According to PBEsol, hexagonal ZrCo$_7$ [P$\bar{6}$m2] (cell parameters taken from TiCo$_7$) has a calculated band gap of 0.00 eV.

At the mBEEF level, B19 NbPt (shear strain of +4.5% between the [001] and [100] directions) shows a calculated band gap of 0.00 eV. In the lab, unstrained NbPt (phase not stated) shows a band gap of 0 eV (a metal, no gap).